First-principles data

| compound | space group | system | functional | remark | result |
|---|---|---|---|---|---|
| trigonal In₆N₅As | P3m1 | neutral V(In) defect (site 3 of 6), 36-atom cell, from the pure elements | PBEsol | - | formation energy E_f 4.95 eV |
| trigonal Bi₂Te | P3̄m1 | Sn(Bi) defect (site 2 of 3), 1 in 24 | r2SCAN+D3(BJ) | doubtful | substitution energy E_sub -0.33 eV |